First-principles data

With r²SCAN shifted to the HSE06 gap, we obtain for Li₂S₄SnSr (I-42m) a refractive index at 589 nm (across c) of 2.28 and a refractive index at 589 nm (along c) of 2.23.